Computed values

nickel monosilicide (Pnma, orthorhombic), iodine interstitial migration, parallel to [010], the direction of highest diffusivity, at equilibrium I replaces one Si and pushes it off its site / r²SCAN + harmonic transition-state theory (remark: not checked against measurements; the lowest interstitial has a host atom off its site, which may take a high barrier to reach; the small cell strains the interstitial, raising its energy; the small cell strains the saddle, raising its energy; one saddle of the network is mostly a move of host atoms, with an assumed prefactor; most of the impurity would be trapped at vacancies, so a measured diffusivity would be lower) / log10 of the diffusivity in m²/s (100 °C) -36.8 / log10 of the diffusivity in m²/s (400 °C) -23.4 / log10 of the diffusivity in m²/s (800 °C) -17.3 / activation energy of diffusion (Arrhenius slope at 400 °C) 2.22 eV / log10 of the diffusion prefactor D0 in m²/s (400 °C) -6.9
Nb₄N₃ (I4/mmm, tetragonal), hydrogen interstitial migration, ∥ [001], direction of lowest diffusivity, no quantum tunneling / PBEsol + harmonic transition-state theory on rescaled r²SCAN geometries and vibrations (remark: not checked against measurements; a lower path may have been missed) / log10 of the diffusivity in m²/s (100 °C) -54.6 / log10 of the diffusivity in m²/s (400 °C) -32.4 / log10 of the diffusivity in m²/s (800 °C) -22.2 / activation energy of diffusion (Arrhenius slope at 400 °C) 3.67 eV / log10 of the diffusion prefactor D0 in m²/s (400 °C) -4.9
Ti₂AlC (P6₃/mmc, hexagonal), nitrogen interstitial migration, easiest diffusion direction, lying in (001) / PBEsol + harmonic transition-state theory on rescaled r²SCAN geometries and vibrations (remark: not checked against measurements; most of the impurity would be trapped at vacancies, so a measured diffusivity would be lower; reaching this path from the most stable site may cost more) / log10 of the diffusivity in m²/s (100 °C) -22.9 / log10 of the diffusivity in m²/s (400 °C) -15.2 / log10 of the diffusivity in m²/s (800 °C) -11.6 / activation energy of diffusion (Arrhenius slope at 400 °C) 1.29 eV / log10 of the diffusion prefactor D0 in m²/s (400 °C) -5.6
pentatitanium trisilicide (P6₃/mcm, hexagonal), helium interstitial migration, fastest direction: [001] / r²SCAN + harmonic transition-state theory (remark: not checked against measurements) / log10 of the diffusivity in m²/s (100 °C) -9.4 / log10 of the diffusivity in m²/s (400 °C) -7.3 / log10 of the diffusivity in m²/s (800 °C) -6.3 / activation energy of diffusion (Arrhenius slope at 400 °C) 0.36 eV / log10 of the diffusion prefactor D0 in m²/s (400 °C) -4.6
iridium oxide (P4₂/mnm, tetragonal), helium interstitial migration, fastest direction: [001] / RPBE + harmonic transition-state theory on rescaled r²SCAN geometries and vibrations (remark: not checked against measurements; rough, as the barrier is comparable to kT) / log10 of the diffusivity in m²/s (100 °C) -7.5 / log10 of the diffusivity in m²/s (400 °C) -7.2 / log10 of the diffusivity in m²/s (800 °C) -7.1 / activation energy of diffusion (Arrhenius slope at 400 °C) 0.05 eV / log10 of the diffusion prefactor D0 in m²/s (400 °C) -6.9
tantalum diboride (P6/mmm, hexagonal), carbon interstitial migration, along [001], the slowest diffusion direction / RPBE + harmonic transition-state theory on rescaled r²SCAN geometries and vibrations (remark: not checked against measurements; the real crystal is probably full of vacancies, unlike this ideal one; most of the impurity would be trapped at vacancies, so a measured diffusivity would be lower) / log10 of the diffusivity in m²/s (100 °C) -16.8 / log10 of the diffusivity in m²/s (400 °C) -12.0 / log10 of the diffusivity in m²/s (800 °C) -9.8 / activation energy of diffusion (Arrhenius slope at 400 °C) 0.79 eV / log10 of the diffusion prefactor D0 in m²/s (400 °C) -6.1
titanium carbide (Fm-3m, cubic), helium interstitial migration, in its equilibrium configuration He kicks out a host C atom and occupies its site / PBEsol + harmonic transition-state theory on rescaled r²SCAN geometries and vibrations (remark: not checked against measurements; most of the impurity would be trapped at vacancies, so a measured diffusivity would be lower; reaching this path from the most stable site may cost more) / log10 of the diffusivity in m²/s (100 °C) -27.1 / log10 of the diffusivity in m²/s (400 °C) -18.5 / log10 of the diffusivity in m²/s (800 °C) -14.7 / activation energy of diffusion (Arrhenius slope at 400 °C) 1.40 eV / log10 of the diffusion prefactor D0 in m²/s (400 °C) -8.1
divanadium nitride (P-31m, trigonal), carbon interstitial migration, via kick-out of N by C, along the fastest diffusion direction, [001] / r²SCAN + harmonic transition-state theory (remark: not checked against measurements; the lowest interstitial has a host atom off its site, which may take a high barrier to reach; in the undisturbed crystal it would dissolve less, bind to vacancies more strongly and perhaps move faster; one saddle of the network is mostly a move of host atoms, with an assumed prefactor) / log10 of the diffusivity in m²/s (100 °C) -41.3 / log10 of the diffusivity in m²/s (400 °C) -25.8 / log10 of the diffusivity in m²/s (800 °C) -18.7 / activation energy of diffusion (Arrhenius slope at 400 °C) 2.56 eV / log10 of the diffusion prefactor D0 in m²/s (400 °C) -6.7